{"formula": "quartz (SiO2)", "sg": "P3221", "case": "As(Si)-Zr(Si) pair", "xc": "HSE06", "remark": "the host may rearrange around As_Si–Zr_Si(-1); shallow levels aren't counted", "most negative thermodynamically stable charge state [e]": -1}